{"formula": "gaseous SiH3(OCH2CF3)⁺", "case": "doublet, in loosely held pieces, cation of: (2,2,2-trifluoroethoxy)silane", "xc": "ωB97X-D3(BJ)", "Hirshfeld charge on Si [e]": 0.53, "unpaired spin population on silicon from Hirshfeld analysis": 0.04}
{"formula": "gaseous SiMe3(tBu)", "case": "name: (tert-butyl)trimethylsilane", "xc": "ωB97X-D3(BJ)", "Hirshfeld charge on Si [e]": 0.38, "Hirshfeld charge on each CH3 ligand [e]": -0.10, "Hirshfeld partial charge of the t-Bu group [e]": -0.08}
{"formula": "gaseous Si(iPr)F2⁻", "case": "singlet, anion of: difluoro(isopropyl)silicon", "xc": "ωB97X-D3(BJ)", "Hirshfeld charge on Si [e]": -0.07, "iPr group charge (Hirshfeld) [e]": -0.34, "q_Hirshfeld per F atom [e]": -0.30}
{"formula": "gaseous Si(vinyl)2⁻", "case": "doublet, anion of: divinylsilicon", "xc": "ωB97X-D3(BJ)", "Hirshfeld charge on Si [e]": -0.22, "Hirshfeld charge on each vinyl ligand [e]": -0.39, "unpaired spin population on silicon from Hirshfeld analysis": 0.55, "Hirshfeld spin population on each vinyl ligand": 0.22}
{"formula": "gaseous Si(OH)2", "case": "name: dihydroxosilicon", "xc": "ωB97X-D3(BJ)", "Hirshfeld charge on Si [e]": 0.29, "lowest net charge (Hirshfeld) on an individual hydroxido ligand [e]": -0.15, "highest Hirshfeld charge on an OH ligand [e]": -0.14}
{"formula": "gaseous Si(NCO)4", "case": "name: tetrakis(isocyanato)silane", "xc": "ωB97X-D3(BJ)", "Hirshfeld charge on Si [e]": 0.62, "Hirshfeld charge on each isocyanato ligand [e]": -0.15}
{"formula": "gaseous SiMe3(CH2Ph)⁺", "case": "doublet, cation of: (benzyl)trimethylsilane", "xc": "ωB97X-D3(BJ)", "Hirshfeld charge on Si [e]": 0.44, "min. Hirshfeld charge per Me ligand [e]": -0.03, "highest Hirshfeld charge on any one methyl ligand [e]": -0.01, "Hirshfeld charge on the benzyl ligand [e]": 0.62, "unpaired spin population on silicon from Hirshfeld analysis": 0.09, "lowest spin population on any one methyl ligand from Hirshfeld analysis": 0.01}
{"formula": "gaseous SiH2(C2H4)⁻", "case": "doublet, rearranged, anion of: (ethylene)dihydridosilicon", "xc": "ωB97X-D3(BJ)", "remark": "the ion is at best metastable", "Hirshfeld charge on Si [e]": -0.30, "unpaired spin population on silicon from Hirshfeld analysis": 0.18}
{"formula": "gaseous SiI(NMe2)⁻", "case": "doublet, anion of: (dimethylamido)iodosilicon", "xc": "ωB97X-D3(BJ)", "Hirshfeld charge on Si [e]": -0.20, "Hirshfeld charge on I [e]": -0.46, "Hirshfeld group charge q(NMe₂) [e]": -0.35, "unpaired spin population on silicon from Hirshfeld analysis": 0.79, "unpaired spin population on iodine from Hirshfeld analysis": 0.07, "Hirshfeld spin population on the dimethylamido ligand": 0.14}
{"formula": "gaseous SiMeCl", "case": "name: chloro(methyl)silicon", "xc": "ωB97X-D3(BJ)", "Hirshfeld charge on Si [e]": 0.25, "net Hirshfeld charge on the Me ligand [e]": -0.10, "Hirshfeld charge on Cl [e]": -0.15}
{"formula": "gaseous SiF2(NCO)⁻", "case": "singlet, anion of: difluoro(isocyanato)silicon", "xc": "ωB97X-D3(BJ)", "Hirshfeld charge on Si [e]": 0.04, "q_Hirshfeld per F atom [e]": -0.29, "Hirshfeld charge on the isocyanato ligand [e]": -0.46}
{"formula": "gaseous SiMe3(NMe2)", "case": "name: (dimethylamino)trimethylsilane (DMATMS)", "xc": "ωB97X-D3(BJ)", "Hirshfeld charge on Si [e]": 0.41, "Hirshfeld charge on each CH3 ligand [e]": -0.09, "Hirshfeld group charge q(NMe₂) [e]": -0.12}